Task: estimate the hybrid DFT (HSE06) result for NaSbCl2F4 (P42/m).
Answer: calculated least direct gap 5.27 eV, calculated band gap with spin-orbit coupling 5.08 eV and calculated least direct gap with spin-orbit coupling 5.26 eV

Q: What does DFT (r2SCAN) give for Ca2AgFeO3Se (P4/nmm, #129)?
A: The largest spin moment within a sphere is 3.61 μB.

Task: estimate the DFT (r2SCAN) result for Ca3IrIn3Ge2 (P-62m, #189).
Answer: mean Bader basin volume (Ca) 14.1 Å³, mean Bader basin volume (Ir) 28.9 Å³, mean Bader basin volume (In) 23.4 Å³ and mean Bader basin volume (Ge) 31.6 Å³

Q: What does DFT (r2SCAN) give for GdCr4Al8 (I4/mmm, #139)?
A: The states at the Fermi level per eV per atom of its element (Gd 5d) is 0.41, the states at the Fermi level per eV per atom of its element (Gd 4f) is 0.024, the states at the Fermi level per eV per atom of its element (Cr 3d) is 0.39 and the states at the Fermi level per eV per atom of its element (Al 3p) is 0.14.